DFT results

- CH3CH2I(ads) → CH2CH2I(ads) + H(ads) on Ru(0001) at a PhEt precoverage of 1.3 nm⁻², 1.59 nm² cell, PhEt: ethylbenzene: harmonic transition-state theory on rev-vdW-DF2 (remark: this method missed its lab check on clean surfaces' barriers; may be too fast, as any rise to the separated fragments isn't counted; a reactant or product has no intact minimum; further bonds break past the saddle) log10(k_f/s⁻¹) at 200 °C 12.3, log10(k_f/s⁻¹) at 300 °C 12.5, log10(k_f/s⁻¹) at 400 °C 12.5
- reaction Rh(EtCp)* + H* → Rh* + EtCpH* on Rh(211), EtCpH: 1-ethylcyclopentadiene: harmonic transition-state theory on r2SCAN+rVV10//rev-vdW-DF2 (remark: the same calculation in rev-vdW-DF2 missed its lab check on barriers; an adsorbate's ring lies on the surface, and has nearly left its metal; the saddle is only one stage's, and another may be higher; DFT didn't follow the whole path; the saddle is mainly another motion than the bond's breaking; the slab's lower magnetic state isn't used) base-10 logarithm of the per-site forward rate constant in s⁻¹ at 200 °C and unit coverages -1.5, base-10 logarithm of the per-site forward rate constant in s⁻¹ at 300 °C and unit coverages 0.8, base-10 logarithm of the per-site forward rate constant in s⁻¹ at 400 °C and unit coverages 2.5
- BH3* + I* → BH2* + HI* over Mo(321) at an I precoverage of 6.3 per nm², 1.11 nm² cell: harmonic transition-state theory on rev-vdW-DF2 (remark: this method missed its lab check on clean surfaces' barriers; the barrier may be too high, as the path starts above the reactants' lowest state; the layer rearranges into a higher form than its reference, and a lower one may exist) base-10 logarithm of the per-site forward rate constant in s⁻¹ at 200 °C and unit coverages -8.7, base-10 logarithm of the per-site forward rate constant in s⁻¹ at 300 °C and unit coverages -4.8, base-10 logarithm of the per-site forward rate constant in s⁻¹ at 400 °C and unit coverages -2.1
- reaction Ir(C2H4)2(Cp)* + O* → Ir(cyclo[CCHCHCHCH])(C2H4)2* + OH* on Ir(111) precovered with 5.0 O per nm², 1.61 nm² cell: harmonic transition-state theory on RPBE//rev-vdW-DF2 (remark: a lower path, on which other bonds change too, may exist; may be too fast, as any rise to the separated fragments isn't counted) base-10 logarithm of the per-site forward rate constant in s⁻¹ at 200 °C and unit coverages 5.9, base-10 logarithm of the per-site forward rate constant in s⁻¹ at 300 °C and unit coverages 7.1, base-10 logarithm of the per-site forward rate constant in s⁻¹ at 400 °C and unit coverages 8.0